Calculated properties

Zr₂FeCo₂ intermetallic in Immm was studied in SevenNet-l3i5 (machine-learned potential), where its Hill-averaged shear modulus GH equals 20.62 GPa, its Hill Young's modulus EH equals 59.04 GPa, its Poisson's ratio νH in the Hill approximation equals 0.431, its polycrystalline P-wave velocity equals 4.762 km s⁻¹, its polycrystalline transverse sound velocity equals 1.653 km s⁻¹ and its Debye temperature derived from elastic moduli equals 223.6 K. AgLi₂LaBi₂ intermetallic in P3̄m1 was studied in optB86b-vdW, where its Hill-averaged shear modulus GH equals 15.01 GPa, its Hill Young's modulus EH equals 40.60 GPa, its elastic tensor component C11 equals 86.70 GPa, its elastic tensor component C12 equals 23.44 GPa, its elastic tensor component C13 equals 28.91 GPa and its elastic tensor component C33 equals 76.40 GPa. Within PBEsol, Ag₃PS₄ in P4̄3m is found to have a Hill-averaged shear modulus GH of 14.61 GPa, a Hill Young's modulus EH of 40.80 GPa, an elastic tensor component C11 of 79.28 GPa, an elastic tensor component C12 of 59.15 GPa, an elastic tensor component C44 of 18.75 GPa and a Poisson's ratio νH in the Hill approximation of 0.397. Within MACE-MPA-0 (machine-learned potential), CrFe3S6 in R-3 is found to have a Hill-averaged shear modulus GH of 32.22 GPa, a Hill Young's modulus EH of 77.74 GPa, an elastic tensor component C11 of 108.9 GPa, an elastic tensor component C12 of 39.84 GPa, an elastic tensor component C13 of 18.70 GPa and an elastic tensor component C33 of 55.17 GPa.